First-principles data

Compound; Symmetry; Theory; Result
Ag6GaBi; Pmm2; GGA-PBE; formation energy 0.08 eV/atom
InAlPSb; Pmm2; GGA-PBEsol; "lattice parameter along the a axis 4.203 Å; cell parameter along the b axis 4.271 Å; unit-cell parameter c 6.011 Å; crystal density 4.533 g/cm3; mean NN distance 2.522 Å"